formula, system, theory, remark, saddle-point distance R(H···Br) of the bond formed in the reaction [Å], saddle-point distance R(Al···O) of the bond formed in the reaction [Å], TS bond length of the scissile O-H bond [Å], TS bond length of the scissile Al-Br bond [Å]
"hydroxylated monoclinic HfO2(-111), with 2.3 terminal OH and 2.3 bridging OH per nm²", "reaction O-H* + AlBr3 → O-AlBr2* + HBr (first ligand exchange), 1.31 nm² cell", r²SCAN+rVV10, other bonds change too; the saddle covers only part of the step; the saddle may be that of another motion, 2.25, 3.14, 0.97, 2.31